formula  system  method  remark  quadrupole coupling C_Q of ¹⁷O [MHz]
low-density amorphous InGaZnO4 (5.24 g/cm³)  O atom (bonded to 1 In, 1 Ga and 1 Zn at 1.80 to 2.10 Å), defect-free, quenched sample 3  LAK on r²SCAN geometries  such values missed their lab check; a learned potential made the glass  5.12